Simulation summary

SbVSe4, sheet, +0.8% uniaxial strain in its plane, at right angles to a shortest lattice vector
functional: HSEsol
remark: doubtful: this k-mesh is coarse for a metal
work function: 5.82 eV

CdO (cadmium monoxide), nanosheet
functional: DFT (PBE)
work function: 4.60 eV

WS₂ (tungsten(IV) sulfide), nanosheet
functional: DFT (PBEsol)
work function: 4.88 eV

ZrSSe, sheet, on the lattice of MoSSe
functional: HSEsol
remark: doubtful: this k-mesh is coarse for a metal
work function: 5.63 eV

Ta₄WS₁₀, nanosheet
functional: DFT (PBEsol)
work function: 5.89 eV

CuSnO₂, nanosheet, in-plane ε_xx = ε_yy = +0.75%
functional: DFT (PBE)
remark: doubtful
work function: 5.19 eV

NbOS, sheet
functional: DFT (PBEsol)
remark: doubtful
work function: 6.01 eV

HfSeTe, sheet, +1.5% biaxial strain in its plane
functional: DFT (PBEsol)
work function: 4.77 eV

Sn₄SSeTe₂, nanosheet, in the Ge₄SSeTe₂ lattice
functional: rev-vdW-DF2
remark: doubtful
work function: 3.98 eV

VSe₂ (vanadium(IV) selenide), nanosheet, in-plane ε_xx = ε_yy = +1%
functional: hybrid DFT (HSE06)
remark: not the ground state; doubtful: this k-mesh is coarse for a metal
work function: 4.76 eV

NbWS₂Se₂, nanosheet
functional: MS2
remark: doubtful
work function: 5.52 eV

Sn₂VSe₆, nanosheet
functional: DFT-LDA
work function: 5.80 eV